At the scalar-relativistic ωB97M-V level, the Ne + Ga system (two neutral atoms in free space) (lowest electronic state found, relative to the separate atoms) (remark: not checked against measurements) shows a pair potential V(r) at r = 2.8 Å of 0.032 eV.